| Formula | Space group | Case | Method | Result |
|---|---|---|---|---|
| GeO$_4$Sn | #65 | (001) biaxial strain, ε = +0.5% | PBEsol | energy relative to the unstrained structure 0.431 meV per atom; average in-plane stress (tensile positive) 1.627 GPa |
| HfN$_4$TiZr$_2$ | #25 | Pmm2 atomic arrangement with 62% mixed pairs | PBE | N(E) within ~0.4 eV of E$_F$ 0.305 states/eV per atom |